{"compound": "AlBe2AgO4", "space_group": "P-3m1", "method": "DFT (r2SCAN)", "magnetization M [μB/atom]": 0.00}